Formula & Symmetry & Case & Method & Result \\
\hline
AlIr & Pm-3m & palladium on an aluminum site at an antiphase domain boundary lying on (110), displacement vector 1/2[1-11], after lateral displacement from the ideal structure & r²SCAN & QTAIM charge of Pd in the site adjacent to the fault plane -0.37 e; nearest-neighbor distance of Pd on the site nearest the fault plane 2.593 Å; Q$_{Bader}$(Pd), far from the fault -0.22 e; distance between Pd and its closest neighboring atom, far from the fault 2.667 Å; relaxation volume Ω$_{rel}$ in the bulk-like region distant from the fault 2.8 Å^3 \\
single Pd atom on a freestanding h-BN sheet, one layer thick, with one B atom removed & - & where the adatom comes to rest & r2SCAN+rVV10 & net atomic charge of Pd from Bader analysis 0.82 e; Hirshfeld magnetic moment of Pd 0.51 μB; total magnetization 1 μB; shortest Pd-N distance 1.90 Å \\